DFT results

SnMe4 adsorbed on hydroxylated α-Al2O3(0001), with 15.3 bridging OH per nm², coverage 0.73 per nm², intact by r2SCAN+rVV10 => deformation energy of the surface 0.01 eV, deformation energy of the adsorbate 0.04 eV, interaction energy of the deformed adsorbate and surface -0.57 eV, nonlocal dispersion term of the adsorption energy -0.33 eV
B2H6 adsorbed on an α-cristobalite SiO2(101) slab carrying 4.9 Si-CH3 per nm², undissociated, 0.61 molecules/nm² by r2SCAN+rVV10 => deformation energy of the surface 0.01 eV, deformation energy of the adsorbate 0.00 eV, interaction energy of the deformed adsorbate and surface -0.21 eV, nonlocal dispersion term of the adsorption energy -0.15 eV
NH2 at the mono-H-terminated Si(111) surface, one H per topmost Si, undissociated, 0.87 molecules/nm² by r2SCAN+rVV10 (remark: at best metastable, as a reacted form is lower in r2SCAN+rVV10; a bond of the surface opens) => deformation energy of the surface 2.33 eV, deformation energy of the adsorbate 0.08 eV, interaction energy of the deformed adsorbate and surface -3.60 eV, nonlocal dispersion term of the adsorption energy -0.11 eV, zero-point energy change on adsorption 0.17 eV, highest harmonic wavenumber of the adsorbate 3672 cm-1
hexafluorobutadiene adsorbed on hydroxylated monoclinic HfO2(-111), with 2.3 terminal OH, 2.3 bridging OH and 2.3 H2O per nm², undissociated, 0.76 molecules/nm² by r2SCAN+rVV10 (remark: at best metastable, as a reacted form is lower in r2SCAN+rVV10) => deformation energy of the surface 0.07 eV, deformation energy of the adsorbate 0.02 eV, interaction energy of the deformed adsorbate and surface -0.85 eV, nonlocal dispersion term of the adsorption energy -0.43 eV